Calculated properties

Zr5Ti3N8 (Cmm2), neutral Ti vacancy (site 1 of 2), 32-atom cell
functional: r2SCAN+D3(BJ)-ATM
density of states within about 0.4 eV of the Fermi level: 0.326 states/eV per atom

Ga4AlN2P3 (R3m), Ga-site Pb (site 3 of 4), 1 in every 12 substituted
functional: DFT-r2SCAN
density of states within about 0.4 eV of the Fermi level: 0.164 states/eV per atom

ScFe4As2 (P42/mnm)
functional: DFT-HSE06
density of states within about 0.4 eV of the Fermi level: 0.293 states/eV per atom
spin polarisation near the Fermi level: -55.37 %
largest spin moment on one atom: 2.824 μB

PbSn2S2Se (P21), neutral Pb-on-Se antisite defect, 24-atom supercell
functional: DFT-PBEsol
mean outward shift of the defect site's first shell of neighbours: 0.060 Å
largest shift of a host atom: 0.153 Å

MgYAu2 (P4/mmm)
functional: DFT-HSE06
density of states within about 0.4 eV of the Fermi level: 0.409 states/eV per atom
shear modulus (Hill average): 33.04 GPa
Young's modulus (Hill average): 87.22 GPa
elastic constant C11: 113.2 GPa
elastic constant C12: 51.97 GPa
elastic constant C13: 69.37 GPa

FeSi2 (Cmce), Si-site Be (site 2 of 2), 1 in every 16 substituted
functional: r2SCAN+rVV10
remark: doubtful: it includes the strain energy of another functional's geometry
substitution energy: 1.3 eV

PtSnS (Pca21), (100) facet, thickness t = 6.1 Å
functional: HSE12
remark: doubtful: it includes the strain energy of another functional's geometry
surface energy: 0.6 J/m²

Sb8Te3 (C2/m), I substituting for Te (6-fold site), 1 in 9
functional: rVV10
density of states within about 0.4 eV of the Fermi level: 0.344 states/eV per atom

TaMo3 (Fm-3m), (110) facet, thickness t = 11.2 Å
functional: DFT-PBEsol
density of states within about 0.2 eV of the Fermi level: 0.763 states/eV per atom

NaO (Cmce)
functional: DFT-r2SCAN
lattice constant a: 5.969 Å
lattice constant b: 6.145 Å
lattice constant c: 5.552 Å

Mo3RuGe4 (R3)
functional: PET-OMAD-S (machine-learned potential)
bulk modulus: 192 GPa

W3GeSi5, (110) film, about 9 Å thick, with Pt for the outermost Ge
functional: WC
density of states within about 0.2 eV of the Fermi level: 0.476 states/eV per atom

Mg3Pt2Au (P4/mmm), neutral Pt monovacancy, 54-atom supercell
functional: DFT-PBEsol
density of states within about 0.4 eV of the Fermi level: 0.264 states/eV per atom

AgCuO2 (P21/c), (001) surface, 9.6 Å film
functional: MACE-MPA-0 (machine-learned potential)
surface energy: 0.6 J/m²

SnGe5Si2 (P3m1)
functional: DFT-PBEsol
density of states within about 0.4 eV of the Fermi level: 0.139 states/eV per atom

ZrTi3V8 (P3m1), Ti-site Hf (next to 1 Ti, 12 V and 3 Zr), 1 in every 9 substituted
functional: r2SCAN+SOC
remark: doubtful: it includes the strain energy of another functional's geometry
substitution energy: -0.3 eV